DFT results

Formula & Space group & Case & Method & Length of the most stretched Zr–Zr bond at 7.9% shear strain [angstrom] & Length of the most stretched Zr–Zr bond at 8.8% shear strain [angstrom] & Length of the most stretched Zr–Zr bond at 9.6% shear strain [angstrom] & Length of the most stretched Zr–Zr bond at 10.5% shear strain [angstrom] & Length of the most stretched Zr–Zr bond at 14% shear strain [angstrom] \\
\hline
Zr & No. 194 & sheared along [-12-10] on (10-10), cell otherwise free to relax & r²SCAN & 3.382 & 3.402 & 3.425 & 3.451 & 3.544 \\